## Mn2BiSb in P-3m1, double counting: fixed, kelvin: 600
PBEsol+DMFT at 600 K with a fixed double counting, paramagnetic results
paramagnet's gap by DMFT: 0.0 eV
paramagnet's largest lasting local moment along one axis by DMFT: 3.5 μB
largest instantaneous local moment along one axis by DMFT: 3.67 μB

## HfRu3B in Pm-3m
PBE results
formation energy: -0.5 eV per atom